Computed values

When neutral antisite indium on the selenium sublattice (InSe) (next to 1 Ge and 3 In) in SnGeIn4Se8 in R3m, No. 160 (28-atom cell) is calculated with hybrid DFT (HSE06), the density of states N(E) averaged over approximately EF ± 0.4 eV is 0.162 states/eV per atom.

We ran hybrid DFT (HSE06) on Ba3Hf2VO9 in P-3m1, No. 164 (remark: doubtful) and found that its density of states N(E) averaged over approximately EF ± 0.4 eV is 0.000 states/eV per atom.

When Ti substituting for Ta (4-fold site) in Ta3Si in P1 (1 in 24) is calculated with DFT (r2SCAN), the density of states N(E) averaged over approximately EF ± 0.4 eV is 0.614 states/eV per atom.

When Ba2GaSi3 in Fmmm, No. 69 is calculated with WC, the density of states N(E) averaged over approximately EF ± 0.4 eV is 0.494 states/eV per atom.

We ran DFT (PBEsol) on HfMnCu4Ga2 in P4/mmm, No. 123 and found that its density of states N(E) averaged over approximately EF ± 0.4 eV is 0.328 states/eV per atom, its near-EF spin polarization is 4.01 % and its largest local spin magnetic moment μ_spin is 3.510 μB.

We ran r2SCAN+SOC on neutral antisite zirconium on the gallium sublattice (ZrGa) in Zr4GaC2 in Cmcm, No. 63 (42-atom cell) and found that its density of states N(E) averaged over approximately EF ± 0.4 eV is 0.464 states/eV per atom.

When RuBiO4 in P21/c, No. 14 is calculated with DFT (PBEsol), the density of states N(E) averaged over approximately EF ± 0.4 eV is 0.597 states/eV per atom.

When V substituting for Hf in HfFe4Al in F-43m (1 in 4) is calculated with r2SCAN+rVV10 (remark: doubtful), the density of states N(E) averaged over approximately EF ± 0.4 eV is 0.629 states/eV per atom, the near-EF spin polarization is -9.13 %, the total spin magnetic moment of the cell is 29.07 μB and the largest local spin magnetic moment μ_spin is 2.312 μB.